With HISS, we obtain for the (101) surface of Mn2FeB2 (P4/mbm) (9.0 Å film) (remark: doubtful: it includes the strain energy of another functional's geometry) a surface energy σ of 2.49 J/m².